Simulation summary

According to LAK on r2SCAN geometries, a Ga atom (bonded to 4 O; 3.69 Å from the defect) at an O vacancy with one H 3.8 Å away (charge -1; as H on metal; the missing O was bonded to 3 Ga; the metals nearest to the vacant site are Ga at 1.4 Å, In at 2.1 Å, Zn at 2.4 Å, Ga at 3.3 Å and Ga at 3.4 Å) in amorphous In-Ga-Zn oxide (In:Ga:Zn = 1:3:2) (remark: such values missed their lab check; a learned potential made the glass; metals trap two of the electrons, and in HSE06 such forms are almost never as stable as charge +1; the sign means little, as η is near 1) has a C_Q (e²qQ/h) of ⁷¹Ga of -9.8 MHz.